Simulation summary

r²SCAN gives Ta3Co2Ni4 (I4/mmm) an E_form of -0.22 eV atom⁻¹.
r²SCAN+rVV10 predicts that SrLaCuSe3 (Pnma) has a calculated band gap of 1.59 eV.
r²SCAN predicts that interstitial H in MgCd2ZnTe4 (P-4m2) has a binding energy of a single interstitial H atom of -1.77 eV, a relaxation volume of one H interstitial of 17.5 Å³ and a ΔM_tot of the cell on adding one H atom of 1 μB.
HSE gives orthorhombic inverse perovskite Ca3SiO (Pnma) an E_form of -1.50 eV atom⁻¹.